Co<sub>2</sub>Se<sub>13</sub>Ta<sub>4</sub> [C2/m] | r²SCAN+rVV10 | volume per atom 22 Å³ per atom
Mg2HgCdSe4 [I-42m], (110) surface | band alignment in G0W0 (on r²SCAN's bands) (remark: from the mean of two faces 0.4 eV apart) | G₀W₀ ionisation potential (IP) 7.10 eV | EA (G0W0) 4.72 eV